Simulation summary

Compound; Space group; Case; Functional; Remark; Result
(001) Ta2Zn3O8 surface; #15; terminated by a half-occupied layer of Zn, with 2 O beneath, from the bulk band edges; r²SCAN; -; electron affinity χ 2.85 eV
UBa2Na2O2S4; #2; F_S, most favourable growth environment for this defect, position 2i, (x, y, z) = (0.32, 0.66, 0.82); r²SCAN with HSE06 band edges; -; "defect formation energy of the +1 charge state for E_F at the valence band edge -0.74 eV; defect formation energy of the 0 charge state for E_F at the valence band edge 0.57 eV"
(010) ZrSc2O surface; #65; Sc-terminated, with ZrO beneath; r²SCAN; -; isotropic part of the surface stress tensor (positive for tension) 0.5 N/m
ScFe4Al; F-43m; (110) surface, ending in half a plane of Fe over ScFe2Al; r²SCAN; -; "local magnetic moment of the topmost Fe atoms 2.83 μB; local magnetic moment of the topmost Sc atoms 0.46 μB"
Ca6K2Si4O15; #13; Al_Si, at (0.22, 0.21, 0.24), Wyckoff 4g, synthesis conditions most conducive to this defect; r²SCAN with HSE06 band edges; -; formation energy for E_F in the middle of the band gap -0.38 eV
V3AlO9; #15; Cl_O, Wyck. 8f, x/a = 0.17, y/b = 0.04, z/c = 0.85; r²SCAN with HSE06 band edges; further charges may be stable; "number of unpaired electrons per defect of charge +1 0.00; number of unpaired electrons per defect of charge 0 1"
Ba6Te2Se3S; C2/m; (11-2) surface, ending in Ba6Te2Se3S over Ba6Te2Se3S; r²SCAN+rVV10; -; isotropic part of the surface stress tensor (positive for tension) 0.6 N/m
La2Si4CN6; #62; neutral V_C, in the carbon-rich limit; r²SCAN; Another defect let the crystal relax to a form that is 2 meV per atom lower, so the crystal is unstable at 0 K, and these numbers are for the undistorted form; formation enthalpy 5.07 eV